First-principles data

Formula; Space group; Case; Functional; Remark; Result
cubic SrTiO3; Pm-3m; -; DFT (r2SCAN); doubtful; directionally averaged hole effective mass (harmonic mean) 1.151 m₀
F; #61; -; r2SCAN+D3(BJ); doubtful: it relaxed to a cell whose proportions differ from the given one's by over 8%; directionally averaged hole effective mass (harmonic mean) 8.530 m₀
AuSb₃O₆; #10; under 5 GPa; DFT-PBEsol; doubtful; directionally averaged hole effective mass (harmonic mean) 2.772 m₀
Mg₂PbHg₄Se₇; #160; -; TASK; -; directionally averaged hole effective mass (harmonic mean) 0.236 m₀
InScZnO₄; #160; -1% equibiaxial strain in (0001); revTPSS; -; directionally averaged hole effective mass (harmonic mean) 1.756 m₀
Sc₃Y₂Ga₂N₇; #160; -; DFT-PBEsol; -; directionally averaged hole effective mass (harmonic mean) 0.559 m₀
Y₂ScAlO₆; #148; -; TPSS; -; directionally averaged hole effective mass (harmonic mean) 0.973 m₀
C₆H₁₂Bi₂O₈; #2; -; rVV10; doubtful; directionally averaged hole effective mass (harmonic mean) 1.990 m₀
Cd₅MgSTe₅; #25; -; GLLB-SC; -; directionally averaged hole effective mass (harmonic mean) 0.286 m₀
Cs₂InCl₅; #123; +1% strain along the [100] axis, no transverse cell relaxation; hybrid DFT (HSE06); doubtful; directionally averaged hole effective mass (harmonic mean) 1.950 m₀
C6H6S6; P21/c; -; r2SCAN+D3(BJ); -; directionally averaged hole effective mass (harmonic mean) 3.474 m₀
C6H6N4O2; P-1; at 4 GPa; r2SCAN+D3(BJ); doubtful: the cell isn't fully relaxed; directionally averaged hole effective mass (harmonic mean) 4.459 m₀
akimotoite (MgSiO3); R-3; -4.5% uniaxial strain along [1-100]; DFT-PBEsol; -; "directionally averaged hole effective mass (harmonic mean) 1.395 m₀; strain energy 22.19 meV/atom; longitudinal stress in uniaxial tension (+) or compression (−) -17.75 GPa"
HgZn4S3Se2; Imm2; -; vdW-DF2; -; directionally averaged hole effective mass (harmonic mean) 0.242 m₀
Au₃NbS₃Se; #160; -; DFT-PBEsol; -; directionally averaged hole effective mass (harmonic mean) 0.463 m₀
p-chloranil (C₆Cl₄O₂); -; -; HSE06+D3(BJ); doubtful; directionally averaged hole effective mass (harmonic mean) 2.633 m₀